Calculated properties

Within HSE, Feᵢ in diamond cubic Si (Fd3̄m) (charge 0, spin 1, about Td symmetry, nucleus: Si with 4 Si at 2.35 to 2.38 Å and 1 Fe at 2.74 Å, 2.74 Å from the atom with the most spin, mean of 6 alike) (remark: the isotropic part lacks core polarization) is found to have a principal ²⁹Si hyperfine value (smallest in size) of -3.70 MHz, a principal ²⁹Si hyperfine value (middle in size) of -7.11 MHz and a principal ²⁹Si hyperfine value (largest in size) of -7.67 MHz. Within HSE, W_Si in 4H-SiC (4H polytype, charge -1, spin 3/2, on the hexagonal site of Si, about C3v symmetry, nucleus: Si with 4 C at 1.85 to 1.90 Å, 3.11 Å from the atom with the most spin, mean of 6 alike) (remark: the isotropic part lacks core polarization) is found to have a principal ²⁹Si hyperfine value (smallest in size) of -15.9 MHz, a principal ²⁹Si hyperfine value (middle in size) of -16.5 MHz and a principal ²⁹Si hyperfine value (largest in size) of -18.9 MHz. Within HSE, Y_Si in beta-Si₃N₄ (P6₃/m) (charge +1, spin 1, about Cs symmetry, nucleus: Si with 4 N at 1.73 to 1.75 Å, 3.32 Å from the atom with the most spin, mean of 2 alike) (remark: the isotropic part lacks core polarization) is found to have a principal ²⁹Si hyperfine value (smallest in size) of 2.10 MHz, a principal ²⁹Si hyperfine value (middle in size) of 3.34 MHz and a principal ²⁹Si hyperfine value (largest in size) of 3.43 MHz. Within HSE, Y on Si's site in alpha-quartz SiO2 (P3221) (charge 0, spin 1/2, about C1 symmetry, nucleus: Si with 4 O at 1.60 to 1.61 Å, 3.53 Å from the atom with the most spin) (remark: the isotropic part lacks core polarization) is found to have a principal ²⁹Si hyperfine value (smallest in size) of 0.86 MHz, a principal ²⁹Si hyperfine value (middle in size) of 2.06 MHz and a principal ²⁹Si hyperfine value (largest in size) of 2.17 MHz.